DFT results

CrCl₆ (P-31m) / r2SCAN+D3(BJ) / magnetic moment 0.0 Bohr magnetons per atom
VMoS₂Te₂ (R3m), fixed WMoS₂Te₂ cell / DFT (LDA) / magnetic moment 0.1 Bohr magnetons per atom
Mo₂CoGe (F-43m), fixed Fe₂CoGe cell / DFT (PBEsol) / magnetic moment 0.1 Bohr magnetons per atom
MnCl2 (P4/nbm) / hybrid DFT (HSE06) / magnetic moment 0.0 Bohr magnetons per atom
CsTmS2 (R-3m), +2% biaxial strain in the (0001) plane, other dimensions held / r2SCANh / magnetic moment 0.5 Bohr magnetons per atom
FePd₃B₄ (Pmm2), ferromagnetic alignment / DFT (PBEsol) / magnetic moment 0.1 Bohr magnetons per atom
Fe₂Pt₂Ni₃ (Cmmm), +1% [100] uniaxial strain / DFT (PBEsol) / magnetic moment 1.1 Bohr magnetons per atom
Fe4MnAl2 (R-3m), at 2 GPa / DFT (r2SCAN) / magnetic moment 1.8 Bohr magnetons per atom